Simulation summary

With MACE-MPA-0 (machine-learned potential), we obtain for Ac3La (space group Pm-3m) a volume of 43.3 Å³ per atom.

Calculations on Cu at the Zn position in chalcopyrite ZnSnP2 (1 in 8) with r²SCAN yield a substitution energy of 1.03 eV.

Calculations on Ba2Ir3O8 (110) (space group C2/m) (11.1 Å film) with r²SCAN yield a surface energy of 0.81 J/m².

Calculations on CsIn3 (space group F222) with HSE06 yield a calculated widest gap near the Fermi level of 0.243 eV and a calculated gap between filled and empty levels of 0.243 eV.

With SCAN, we obtain for a sheet of BiSbTe3 an ionization potential of 5.31 eV.

With r²SCAN, we obtain for a (11-20) film of SrPdSb (about 9 Å thick (on the ordered crystal's own axes), with P for the outermost Sb) a work function of 3.36 eV.

Calculations on Bi substituting for Se (next to 1 Sn and 2 Ta) in a sheet of TaSnSSe3 (16.7% Bi) with vdW-DF3-opt1 yield a density of states within about 0.4 eV of the Fermi level of 0.295 states/eV per atom.

With rMS-RPBEl, we obtain for the neutral Sc vacancy (13-fold site) in MgSc3Au2 (space group P4/mmm) (54-atom cell) a density of states within about 0.4 eV of the Fermi level of 0.746 states/eV per atom.

Calculations on BaTlSb (space group P6_3mc) with r²SCAN yield a hole mass (harmonic mean over directions) of 0.466 m_e.

Calculations on the neutral O vacancy (site 3 of 3) in double perovskite Ca2CoTeO6 (40-atom cell, from the pure elements) with r²SCAN yield a defect formation energy of 3.48 eV.

With BEEF-vdW, we obtain for a sheet of ordered SnSe1.5Te0.5 (space group Pmn2_1) (1 layer) (remark: doubtful: the gap is so narrow that the bands may be crossed or inverted) a calculated smallest direct gap of 0.178 eV.

Calculations on La3AuAg3 (010) (space group Imm2) (9.4 Å film) with r2SCAN+SOC yield a density of states within about 0.2 eV of the Fermi level of 0.998 states/eV per atom.

Calculations on a neutral Hf-on-Nb antisite (site 1 of 3) in Hf2Ti3Nb3C4 (space group P3m1) (48-atom cell, from the pure elements) with PBEsol yield a defect formation energy of -0.29 eV.

Calculations on ordered FrNa0.25Li0.75Te (space group I-42m) with r2SCANh yield a calculated band gap of 2.83 eV.

With r²SCAN, we obtain for Ti2GeN (11-20) (space group R-3m) (7.5 Å film) a mean distance to the nearest neighbour of 2.186 Å, a distance between the film's outermost nuclei of 5.945 Å and a shortest distance between two atoms of 1.979 Å.

With r2SCAN+SOC, we obtain for the (110) surface of TiMoGe4 (space group F222) (8.5 Å film) (remark: doubtful: it includes the strain energy of another functional's geometry) a surface energy of 1.57 J/m².

Calculations on orthorhombic CsPbCl3 (space group Pnma) with r²SCAN yield a calculated widest gap near the Fermi level of 2.832 eV and a calculated gap between filled and empty levels of 2.832 eV.

With r²SCAN, we obtain for Zr4AlC2Sb (11-20) (space group P-6m2) (5.0 Å film) a mean distance to the nearest neighbour of 2.350 Å, a distance between the film's outermost nuclei of 4.172 Å and a shortest distance between two atoms of 2.152 Å.

With r²SCAN, we obtain for SrSO3 (010) (space group P2_1/m) (5.3 Å film) an electron affinity of 1.27 eV.

With PBEsol, we obtain for ordered Hg0.2Zn0.8S0.4Te0.6 (space group Cm) a hole mass (harmonic mean over directions) of 0.444 m_e, a shear modulus (Hill average) of 24.19 GPa, a Young's modulus (Hill average) of 63.37 GPa, a Poisson's ratio (Hill average) of 0.310 and a longitudinal speed of sound in a polycrystal of 3.824 km/s.

Calculations on ZrTiPd2Cu2Al2 (space group P-4m2) with r²SCAN yield a density of states within about 0.4 eV of the Fermi level of 0.428 states/eV per atom.

Calculations on Ta2Cr2O11 (space group R-3m) with r2SCAN+rVV10 yield a lattice constant a of 5.527 Å and a lattice constant c of 23.80 Å.

Calculations on a neutral Fe-on-Co antisite in FeCo2PtNi4 (space group P4mm) (32-atom cell) with PBEsol yield a density of states within about 0.4 eV of the Fermi level of 1.084 states/eV per atom, a spin polarisation near the Fermi level of -45.15 %, a net spin moment of the cell of 36.53 μB and a largest spin moment on one atom of 2.742 μB.

With r²SCAN, we obtain for La2PTe (space group R-3m) a density of states within about 0.4 eV of the Fermi level of 0.418 states/eV per atom.

Calculations on Fe at the Ni position in HfNiSi2 (space group P4/nmm) (1 in 8) with SG4 yield a density of states within about 0.4 eV of the Fermi level of 0.568 states/eV per atom.

With HSE12s, we obtain for a sheet of PVS4 (space group C2/m) (2 layers) a largest spin moment on one atom of 1.852 μB.

With HSE06, we obtain for TiIrGe (010) (space group Pnma) (5.9 Å film) a density of states within about 0.2 eV of the Fermi level of 0.467 states/eV per atom.

With rev-vdW-DF2, we obtain for a sheet of ordered W0.5Mo0.5O3 (space group Pm) (2 layers) (remark: doubtful) an ionization potential of 7.87 eV.

With optB88-vdW, we obtain for a sheet of TiPtSe4 (space group C2/m) (2 layers) a cleavage energy of 0.44 J/m².

Calculations on Hf2Zr2N3 (110) (space group C2/m) (9.2 Å film) with r²SCAN yield a mean distance to the nearest neighbour of 2.178 Å, a distance between the film's outermost nuclei of 8.264 Å and a shortest distance between two atoms of 2.079 Å.

With r²SCAN, we obtain for HfZrAg (110) (space group P4/mmm) (4.5 Å film) a mean distance to the nearest neighbour of 2.874 Å, a distance between the film's outermost nuclei of 2.954 Å and a shortest distance between two atoms of 2.857 Å.

Calculations on Co3NiCu2 (space group P-6m2) with EAM (force field) yield a bulk modulus of 147 GPa.